CoHfYAs2 (space group P6_3mc), neutral As on the Co site, 30-atom cell, from the pure elements by PET-OMat-S+D3(BJ) (machine-learned potential) -> formation enthalpy 2.59 eV